Calculated properties

formula; system; functional; remark; log₁₀ of the rate coefficient in cm³ molecule⁻¹ s⁻¹ at 100 °C in the high-pressure limit; log₁₀ of the rate coefficient in cm³ molecule⁻¹ s⁻¹ at 200 °C in the high-pressure limit; log₁₀ of the rate coefficient in cm³ molecule⁻¹ s⁻¹ at 300 °C in the high-pressure limit; log₁₀ of the rate coefficient in cm³ molecule⁻¹ s⁻¹ at 400 °C in the high-pressure limit
the gas-phase oxygen transfer Rh(acac) + N2O → RhO(acac) + N2; acac: acetylacetonate; transition-state theory with Eckart tunneling on PW6B95-D3(BJ)//ωB97X-D3(BJ); "the same calculation in ωB97M-V missed its lab check on rates; a ground state's spin is unsure"; -19.4; -18.3; -17.5; -16.9
gas-phase protolysis WH2Cp2 + HCOOH → WH2(HCOO)Cp + CpH; -; transition-state theory with Eckart tunneling on ωB97M-V//ωB97X-D3(BJ); this method missed its lab check on rates; -34.0; -29.9; -27.2; -25.2